Crystal & Symmetry & System & Functional & Remark & Result \\
\hline
AlB2-type ZrB$_2$ & - & - & PBEsol & - & density of states within about 0.4 eV of the Fermi level 0.102 states/eV per atom \\
TaHf$_3$Se$_8$ & P-3m1 & neutral vacant selenium site (site 3 of 4), 36-atom simulation cell, with respect to the elemental phases & rev-vdW-DF2 & doubtful: it includes the strain energy of another functional's geometry & defect formation energy 3.79 eV \\